Simulation summary

Pt$_{5}$PdGe$_{2}$Si in Amm2 (-1.5% [010] uniaxial strain) was studied in PET-OMat-S (machine-learned potential), where its atomic volume equals 15.4 Å³ per atom.
SnC$_{2}$O$_{6}$ in C222 was studied in HSE06, where its calculated band-gap energy equals 4.23 eV.
GaB$_{5}$N$_{5}$P in P3m1 ((0001) in-plane biaxial strain of -1.2%) was studied in PET-OMat-S (machine-learned potential), where its atomic volume equals 7.6 Å³ per atom.
Within HSE06@PBE, AgTlI$_{2}$ in I4/mcm (+1% biaxial (001) strain at constant perpendicular cell length) is found to have a calculated lowest direct bandgap of 1.863 eV.
LiVMo2O8 in C2/c was studied in PBE+U, where its unit-cell parameter a equals 9.396 angstrom, its unit-cell edge length b equals 11.59 angstrom, its lattice parameter c equals 4.946 angstrom and its β (conventional cell) equals 90.40 degrees.
NaLi$_{2}$Sc$_{3}$N$_{3}$Cl$_{3}$ in Cm ((010) in-plane biaxial strain of +1.2%) was studied in PBEsol, where its strain energy per atom equals 1.715 meV atom⁻¹ and its mean biaxial stress (tension positive) equals 1.526 GPa.
Within WC, Pb$_{2}$CGe in R3m is found to have an incompressibility of 53 GPa.
Within PET-OMat-S (machine-learned potential), MgRhAs$_{2}$ in R3m (remark: without LO-TO splitting) is found to have a top zone-centre optical mode of 250 cm-1.